ZrScCo4Si4 [Cmmm] by DFT-r2SCAN (remark: doubtful: it includes the strain energy of another functional's geometry) → ScCo2Si2–ZrCo2Si2 mixing energy (I4/mmm endmembers as reference) 2.269 meV per atom